First-principles data

When Ag2ThBr6 [Pnnm] is calculated with r2SCAN+rVV10, the principal component of the electric field gradient at the silver site is -1.42 ×10²¹ V/m², the quadrupole asymmetry parameter for silver is 0.62, the principal component of the electric field gradient at the thorium site is 4.86 ×10²¹ V/m², the quadrupole asymmetry parameter for thorium is 0.99, the Th quadrupolar coupling magnitude is 366 MHz and the highest Th NQR frequency is 96.9 MHz. We ran r²SCAN on YIn2Ga [P4/mmm] and found that its principal component of the electric field gradient at the yttrium site is 1.61 ×10²¹ V/m², its quadrupole asymmetry parameter for yttrium is 0.00, its principal component of the electric field gradient at the indium site is 10.7 ×10²¹ V/m², its quadrupole asymmetry parameter for indium is 0.28, its In quadrupolar coupling magnitude is 200 MHz and its highest In NQR frequency is 33.2 MHz. We ran r²SCAN on Ba3Pt7Al2 [R-3m] and found that its principal component of the electric field gradient at the aluminum site is -2.80 ×10²¹ V/m², its quadrupole asymmetry parameter for aluminum is 0.00, its Al quadrupolar coupling magnitude is 9.92 MHz and its highest Al NQR frequency is 2.98 MHz. We ran r2SCAN+U on CuCo2F9 [C2] and found that its principal component of the electric field gradient at the copper site is -2.34 ×10²¹ V/m², its quadrupole asymmetry parameter for copper is 0.05, its Cu quadrupolar coupling magnitude is 12.4 MHz, its highest Cu NQR frequency is 6.22 MHz, its principal component of the electric field gradient at the cobalt site is 19.7 ×10²¹ V/m² and its quadrupole asymmetry parameter for cobalt is 0.17. When NiPdSn [P21/m] is calculated with r²SCAN, the principal component of the electric field gradient at the nickel site is 0.81 ×10²¹ V/m², the quadrupole asymmetry parameter for nickel is 0.60, the Ni quadrupolar coupling magnitude is 3.16 MHz, the highest Ni NQR frequency is 1.67 MHz, the principal component of the electric field gradient at the palladium site is -6.76 ×10²¹ V/m² and the quadrupole asymmetry parameter for palladium is 0.36. We ran r2SCAN+rVV10 on K4Ba2SnP4 [Cc] and found that its principal component of the electric field gradient at the tin site is -3.45 ×10²¹ V/m² and its quadrupole asymmetry parameter for tin is 0.76. When V3WMo3 [P21/m] is calculated with r²SCAN, the principal component of the electric field gradient at the tungsten site is -1.43 ×10²¹ V/m² and the quadrupole asymmetry parameter for tungsten is 0.97. We ran r²SCAN on Ni6In2C [P4/mmm] and found that its principal component of the electric field gradient at the indium site is 0.40 ×10²¹ V/m², its quadrupole asymmetry parameter for indium is 0.00, its In quadrupolar coupling magnitude is 7.51 MHz, its highest In NQR frequency is 1.25 MHz and its principal component of the electric field gradient at the carbon site is 0.03 ×10²¹ V/m². When GaS2 [P-1] is calculated with r2SCAN+rVV10, the principal component of the electric field gradient at the gallium site is -7.22 ×10²¹ V/m², the quadrupole asymmetry parameter for gallium is 0.59, the Ga quadrupolar coupling magnitude is 29.9 MHz and the highest Ga NQR frequency is 15.8 MHz. When SrAg2AlSi [Imm2] is calculated with r²SCAN, the principal component of the electric field gradient at the strontium site is 2.75 ×10²¹ V/m², the quadrupole asymmetry parameter for strontium is 0.75, the Sr quadrupolar coupling magnitude is 20.3 MHz, the highest Sr NQR frequency is 3.22 MHz, the principal component of the electric field gradient at the aluminum site is 1.43 ×10²¹ V/m² and the quadrupole asymmetry parameter for aluminum is 0.73. When BaFeSi4O10 [P21212] is calculated with r2SCAN+U, the principal component of the electric field gradient at the barium site is 13.7 ×10²¹ V/m², the quadrupole asymmetry parameter for barium is 0.86, the Ba quadrupolar coupling magnitude is 78.1 MHz, the highest Ba NQR frequency is 43.6 MHz, the principal component of the electric field gradient at the iron site is 2.95 ×10²¹ V/m² and the quadrupole asymmetry parameter for iron is 0.09. We ran r²SCAN on Rb4MgCdSn2 [C2/m] and found that its principal component of the electric field gradient at the rubidium site is -2.39 ×10²¹ V/m², its quadrupole asymmetry parameter for rubidium is 0.40, its Rb quadrupolar coupling magnitude is 7.73 MHz, its highest Rb NQR frequency is 3.96 MHz, its principal component of the electric field gradient at the magnesium site is -4.09 ×10²¹ V/m² and its quadrupole asymmetry parameter for magnesium is 0.15. When C17H19ClN2Ti [P-1] is calculated with r2SCAN+rVV10, the principal component of the electric field gradient at the titanium site is -2.84 ×10²¹ V/m², the quadrupole asymmetry parameter for titanium is 0.18, the Ti quadrupolar coupling magnitude is 17.0 MHz, the highest Ti NQR frequency is 3.62 MHz, the principal component of the electric field gradient at the chlorine site is 6.81 ×10²¹ V/m² and the quadrupole asymmetry parameter for chlorine is 0.78. We ran r²SCAN on Mg2ZrZn [Pmma] and found that its principal component of the electric field gradient at the zirconium site is -4.05 ×10²¹ V/m², its quadrupole asymmetry parameter for zirconium is 0.17, its Zr quadrupolar coupling magnitude is 17.3 MHz, its highest Zr NQR frequency is 5.15 MHz, its principal component of the electric field gradient at the zinc site is -3.54 ×10²¹ V/m² and its quadrupole asymmetry parameter for zinc is 0.68. We ran r²SCAN on Ba2Rh2Ge [C2/c] and found that its principal component of the electric field gradient at the barium site is -13.2 ×10²¹ V/m², its quadrupole asymmetry parameter for barium is 0.69, its Ba quadrupolar coupling magnitude is 75.2 MHz, its highest Ba NQR frequency is 40.4 MHz, its principal component of the electric field gradient at the rhodium site is 6.58 ×10²¹ V/m² and its quadrupole asymmetry parameter for rhodium is 0.90. When Sc4HfGa5 [P4/mmm] is calculated with r²SCAN, the principal component of the electric field gradient at the hafnium site is 11.3 ×10²¹ V/m², the quadrupole asymmetry parameter for hafnium is 0.00, the Hf quadrupolar coupling magnitude is 919 MHz and the highest Hf NQR frequency is 197 MHz. When C2H3Cd2N3O5S [C2/c] is calculated with r2SCAN+rVV10, the principal component of the electric field gradient at the sulfur site is 1.54 ×10²¹ V/m², the quadrupole asymmetry parameter for sulfur is 0.96, the S quadrupolar coupling magnitude is 2.58 MHz and the highest S NQR frequency is 1.48 MHz. When BaNd2PdO5 [P4/mbm] is calculated with r²SCAN, the principal component of the electric field gradient at the barium site is -6.43 ×10²¹ V/m², the quadrupole asymmetry parameter for barium is 0.00, the Ba quadrupolar coupling magnitude is 36.7 MHz and the highest Ba NQR frequency is 18.4 MHz. We ran r2SCAN+rVV10 on NaAgBiCl5 [C2/c] and found that its principal component of the electric field gradient at the bismuth site is -11.0 ×10²¹ V/m², its quadrupole asymmetry parameter for bismuth is 0.87, its Bi quadrupolar coupling magnitude is 112 MHz and its highest Bi NQR frequency is 17.4 MHz. When MoCrGa [I4mm] is calculated with r²SCAN, the principal component of the electric field gradient at the molybdenum site is -1.13 ×10²¹ V/m², the quadrupole asymmetry parameter for molybdenum is 0.00, the Mo quadrupolar coupling magnitude is 0.603 MHz, the highest Mo NQR frequency is 0.181 MHz, the principal component of the electric field gradient at the chromium site is -1.80 ×10²¹ V/m² and the quadrupole asymmetry parameter for chromium is 0.00. We ran r²SCAN on Ti5Rh [Cmmm] and found that its principal component of the electric field gradient at the rhodium site is 7.75 ×10²¹ V/m² and its quadrupole asymmetry parameter for rhodium is 0.17. When KNaTiF6 [P312] is calculated with r²SCAN, the principal component of the electric field gradient at the fluorine site is 4.60 ×10²¹ V/m² and the quadrupole asymmetry parameter for fluorine is 0.11. We ran r²SCAN on ScHfPd2 [P4/mmm] and found that its principal component of the electric field gradient at the scandium site is 1.00 ×10²¹ V/m², its quadrupole asymmetry parameter for scandium is 0.00, its Sc quadrupolar coupling magnitude is 5.30 MHz, its highest Sc NQR frequency is 1.14 MHz, its principal component of the electric field gradient at the hafnium site is -3.81 ×10²¹ V/m² and its quadrupole asymmetry parameter for hafnium is 0.00. When GaCrCl2F [P4/mmm] is calculated with r2SCAN+U, the principal component of the electric field gradient at the fluorine site is 11.4 ×10²¹ V/m² and the quadrupole asymmetry parameter for fluorine is 0.01. When Ba2CuPtO6 [P-3m1] is calculated with r2SCAN+U, the principal component of the electric field gradient at the barium site is 12.1 ×10²¹ V/m², the quadrupole asymmetry parameter for barium is 0.00, the Ba quadrupolar coupling magnitude is 69.3 MHz, the highest Ba NQR frequency is 34.6 MHz, the principal component of the electric field gradient at the copper site is 3.29 ×10²¹ V/m² and the quadrupole asymmetry parameter for copper is 0.00. When Zr8CN2 [C2/m] is calculated with r²SCAN, the principal component of the electric field gradient at the carbon site is -0.44 ×10²¹ V/m², the quadrupole asymmetry parameter for carbon is 0.44, the principal component of the electric field gradient at the nitrogen site is 2.83 ×10²¹ V/m², the quadrupole asymmetry parameter for nitrogen is 0.18, the N quadrupolar coupling magnitude is 1.40 MHz and the highest N NQR frequency is 1.11 MHz. We ran r²SCAN on Ni4Cu5 [I4/mmm] and found that its principal component of the electric field gradient at the nickel site is 1.58 ×10²¹ V/m², its quadrupole asymmetry parameter for nickel is 0.06, its Ni quadrupolar coupling magnitude is 6.21 MHz and its highest Ni NQR frequency is 3.11 MHz. We ran r2SCAN+rVV10 on MnTiS4 [P2/m] and found that its principal component of the electric field gradient at the manganese site is -1.55 ×10²¹ V/m², its quadrupole asymmetry parameter for manganese is 0.97, its Mn quadrupolar coupling magnitude is 12.3 MHz, its highest Mn NQR frequency is 3.28 MHz, its principal component of the electric field gradient at the titanium site is -1.41 ×10²¹ V/m² and its quadrupole asymmetry parameter for titanium is 0.39. We ran r²SCAN on SrIrIn [Pnma] and found that its principal component of the electric field gradient at the strontium site is 3.66 ×10²¹ V/m², its quadrupole asymmetry parameter for strontium is 0.56, its Sr quadrupolar coupling magnitude is 27.0 MHz, its highest Sr NQR frequency is 4.39 MHz, its principal component of the electric field gradient at the indium site is -4.76 ×10²¹ V/m² and its quadrupole asymmetry parameter for indium is 0.65. We ran r2SCAN+rVV10 on Cs3LaAc2Te6 [C2/m] and found that its principal component of the electric field gradient at the lanthanum site is 1.69 ×10²¹ V/m², its quadrupole asymmetry parameter for lanthanum is 0.09, its La quadrupolar coupling magnitude is 8.41 MHz, its highest La NQR frequency is 1.80 MHz, its principal component of the electric field gradient at the actinium site is 5.95 ×10²¹ V/m² and its quadrupole asymmetry parameter for actinium is 0.03. We ran r2SCAN+U on BiFeO3 [R3m] and found that its principal component of the electric field gradient at the oxygen site is -4.48 ×10²¹ V/m², its quadrupole asymmetry parameter for oxygen is 0.31, its O quadrupolar coupling magnitude is 2.77 MHz and its highest O NQR frequency is 0.817 MHz. We ran r²SCAN on Zr6CrSi2 [P-62m] and found that its principal component of the electric field gradient at the chromium site is 4.55 ×10²¹ V/m², its quadrupole asymmetry parameter for chromium is 0.08, its Cr quadrupolar coupling magnitude is 16.5 MHz, its highest Cr NQR frequency is 8.26 MHz, its principal component of the electric field gradient at the silicon site is 1.88 ×10²¹ V/m² and its quadrupole asymmetry parameter for silicon is 0.05.